DFT results

Sr3HfV2O9 (C2) by r2SCAN+U and HSE06 => highest polar longitudinal frequency 853 cm-1
Zr₅S₈ (#166) by r2SCAN (remark: has imaginary modes; without LO-TO splitting) => highest zone-center phonon 377 cm⁻¹
Ag₂PbO₂ (#15), hole carriers by HSE06 + spin-orbit coupling => highest power factor over relaxation time (300 K) 18 ×10¹⁰ W/(m K² s), highest power factor over relaxation time (600 K) 37 ×10¹⁰ W/(m K² s), highest power factor over relaxation time (900 K) 49 ×10¹⁰ W/(m K² s)
AlGeSe₃ (#162) by r2SCAN+rVV10 => rms displacement at 298 K (Al, c) 0.137 Å, rms displacement at 298 K (Al, perpendicular to c) 0.095 Å, rms displacement at 298 K (Ge, c) 0.125 Å, rms displacement at 298 K (Ge, perpendicular to c) 0.086 Å, rms displacement at 298 K (Se, c) 0.123 Å, rms displacement at 298 K (Se, perpendicular to c) 0.091 Å
Ag4SnP10 (R3m) by r2SCAN => mean phonon frequency 240 cm-1, Debye temperature of the mean phonon frequency 460 K, widest phonon gap 45 cm-1, zero point energy 44.6 meV/atom, isochoric specific heat at 298 K 0.379 J/(g K)
LiScP2O7 (P21) by r2SCAN => rms displacement along one axis at 0 K (Li) 0.089 Å, rms displacement along one axis at 0 K (Sc) 0.042 Å, rms displacement along one axis at 0 K (P) 0.041 Å, rms displacement along one axis at 0 K (O) 0.059 Å
ScAl3N4 (Cm) by r2SCAN => electronic permittivity 4.81, ionic permittivity 4.83, refractive index 2.19, birefringence 0.051, reflectance below the gap 0.140, electronic polarisability 12.1 Å³ per formula unit
Li3SmBi2 (P-3m1), holes by HSE06 => Seebeck coefficient at 600 K (doping 1e+18 per cm³) 0 μV/K, Seebeck coefficient at 600 K (doping 1e+19 per cm³) 22 μV/K, Seebeck coefficient at 600 K (doping 1e+20 per cm³) 78 μV/K
α-PbO2-type SnO2 (Pbcn) by r2SCAN => rms displacement at 298 K (Sn, a) 0.056 Å, rms displacement at 298 K (Sn, b) 0.055 Å, rms displacement at 298 K (Sn, c) 0.052 Å, rms displacement at 298 K (O, a) 0.075 Å, rms displacement at 298 K (O, b) 0.072 Å, rms displacement at 298 K (O, c) 0.068 Å
Mn₃CrO₆ (#148), evaluated at temperature T = 600 K by r2SCAN+U => frequency below which heat is carried (50%) 70 cm-1, frequency below which heat is carried (90%) 228 cm-1
CaBi₂O₆ (#162) by r2SCAN => electron Frohlich coupling 1.40, electron polaron binding 83 meV, electron polaron mass 0.49 m_e, hole Frohlich coupling 4.82, hole polaron binding 305 meV, mean longitudinal polar phonon 58 meV
Ba2SrTeO6 (R-3), electrons by r2SCAN + spin-orbit coupling => Seebeck coefficient at 900 K (doping 1e+18 per cm³) -555 μV/K, Seebeck coefficient at 900 K (doping 1e+19 per cm³) -358 μV/K, Seebeck coefficient at 900 K (doping 1e+20 per cm³) -180 μV/K, Seebeck coefficient at 900 K (doping 1e+21 per cm³) -95 μV/K
Ba₃Zr₂VO₉ (#12), evaluated at temperature T = 300 K by r2SCAN+U => lattice thermal conductivity within one 100 nm grain (a) 4.3 W/(m K), lattice thermal conductivity within one 100 nm grain (b) 3.7 W/(m K), lattice thermal conductivity within one 100 nm grain (c) 3.8 W/(m K)
In2TeS5 (P1) by r2SCAN and r2SCAN+rVV10 => static dielectric constant 16.7
MgInVO4 (P4122) by r2SCAN+U => rms displacement at 298 K (O, c) 0.075 Å, rms displacement at 298 K (O, perpendicular to c) 0.073 Å
Sm3TaO7 (C2221) by r2SCAN (remark: signs depend on the cell's orientation) => Pockels coefficient (r41) 0.62 pm/V, Pockels coefficient (r63) -0.30 pm/V, Pockels coefficient (r52) 0.09 pm/V